CeRhAs [Pnma] | r²SCAN | average electron effective mass 8.70 m_0
CeVBr6 [C2/m] | r²SCAN+U+rVV10 | average electron effective mass 13.00 m_0
DyErGeCl2 [P3m1] | r²SCAN+rVV10 | average electron effective mass 0.28 m_0
CsAgV2Cl8 [P-3] | r²SCAN+U+rVV10 | average electron effective mass 13.00 m_0
GeO2 [C2/c] | r²SCAN | average electron effective mass 0.38 m_0
Rb2PtS2 [Immm] | r²SCAN+rVV10 | average electron effective mass 0.86 m_0
C20H22N4O6 [P-1] | r²SCAN+rVV10 | average electron effective mass 8.70 m_0
Rb2PmPuTe4 [P2/m] | r²SCAN+rVV10 | average electron effective mass 11.00 m_0
Ca6AsP2Cl3 [C2/m] | r²SCAN+rVV10 | average electron effective mass 0.48 m_0
PaP2O6F2 [P-3m1] | r²SCAN+rVV10 | average electron effective mass 6.10 m_0
FrBi4F13 [I-4] | r²SCAN | average electron effective mass 2.00 m_0
TiRuCl6 [P31m] | r²SCAN+U+rVV10 | average electron effective mass 3.50 m_0
Bi2Se4Cl7 [P-1] | r²SCAN+rVV10 | average electron effective mass 3.60 m_0
KSr2GaO4 [Cmcm] | r²SCAN | average electron effective mass 0.44 m_0
SbClF8 [P-1] | r²SCAN+rVV10 | average electron effective mass 3.00 m_0
RbVF3 [Pm-3m] | r²SCAN+U | average electron effective mass 0.49 m_0
La2Bi2O7 [P21] | r²SCAN | average electron effective mass 1.80 m_0
Pb4ScTa3O13 [R3m] | r²SCAN | average electron effective mass 0.40 m_0
Cs3(B12H12)Cl [R-3m] | r²SCAN | average electron effective mass 0.44 m_0
KNiInF6 [P-31c] | r²SCAN+U | average electron effective mass 0.66 m_0
HoNiBi [F-43m] | r²SCAN | average electron effective mass 0.59 m_0
K3TaTeSe3 [R3m] | r²SCAN+rVV10 | average electron effective mass 1.30 m_0
TlBH4 [Imm2] | r²SCAN | average electron effective mass 0.86 m_0
ZnSe2O5 [C2/c] | r²SCAN | average electron effective mass 1.60 m_0